With r2SCAN+rVV10, we obtain for Nb<sub>2</sub>ZrZnO<sub>8</sub> (P2, no. 3) a bulk modulus B<sub>0</sub> of 167 GPa.

Calculations on GaCo<sub>5</sub>Mn<sub>4</sub> (P4/mmm, no. 123) with r2SCAN yield a formation energy from the elements of -0.14 eV/atom.

With r2SCAN+rVV10, we obtain for GaCa (Cmcm, no. 63) a V/N of 25.4 A^3/atom.

Calculations on the (10-11) surface of HfZr7 (P-6m2) with r2SCAN yield a surface energy γ of 1.87 J/m^2.

With r2SCAN+rVV10, we obtain for PbSe<sub>3</sub> (P2<sub>1</sub>/m, no. 11) a V/N of 29.5 A^3/atom.

With r2SCAN+rVV10, we obtain for ZnLuCsTe<sub>3</sub> (Cmcm, no. 63) a V/N of 34.7 A^3/atom.

With r2SCAN+rVV10, we obtain for TaYGe (P4/nmm, no. 129) a max. atomic moment of 0.22 Bohr magnetons, a saturation magnetic polarisation J<sub>s</sub> of 0.12 T, a spin polarization ratio at the Fermi energy (absolute value) of 28 % and a min(E<sub>non</sub>-FM) − E<sub>FM</sub> of 10 meV per magnetic atom.

With AMSET (on r2SCAN's bands), we obtain for Zn<sub>2</sub>Ge<sub>3</sub>O<sub>8</sub> (C2/m, no. 12) an electron mobility in the photodiode of 172.7 cm²/Vs and a μ<sub>p</sub> in the photodiode of 4.0 cm²/Vs.